DFT results

BiNbO₄ in Pnna, #52 | r2SCAN, corrected for spin-orbit coupling | enthalpy of formation: -2.23 eV per atom